Computed values

r²SCANh run on tetragonal titanium disulfide (I4_1/amd), Te at the Ti position, 1 in 8 finished: calculated widest gap near the Fermi level = 0.442 eV, calculated gap between filled and empty levels = 0.442 eV [expt.: undoped TiS2 (1T, P-3m1): band gap = 0.17 eV]
DFT (r2SCAN) run on trigonal GeSi3C3Sn (P3m1), P at the Si position (site 2 of 6), 5.56% P finished: density of states within about 0.4 eV of the Fermi level = 0.121 states/eV per atom
DFT (PBEsol) run on hexagonal Zn6La2Ge3 (P-62m), (10-10) surface, 6.6 Å film finished: work function = 3.31 eV
DFT (r2SCAN) run on monoclinic Ti6SiC2N2 (C2/m) finished: density of states within about 0.4 eV of the Fermi level = 0.364 states/eV per atom